TASK gives stannite Cu2CdSiTe4 (space group I-42m) (ε_biax = +0.5% in the (001) plane) a calculated smallest direct gap of 1.151 eV.